crystal  symmetry  system  functional  result
InGa2P3  I-4m2  +6.75% shear strain between [100] and [001]  MACE-MPA-0 (machine-learned potential)  E_strained − E_unstrained 15.09 meV/atom; shear stress σs 3.144 GPa
ordered ZrS0.25Se1.75  -  free-standing 2D crystal, +1.5% biaxial strain in its plane  GFN1-xTB (tight binding)  E_strained − E_unstrained 3.718 meV/atom; average in-plane stress σ2D (+ tensile, − compressive) 0.887 N/m